DFT results

Task: estimate the HSE result for La6As2SbBiP2 (C2/m).
Answer: formation energy -1.62 eV per atom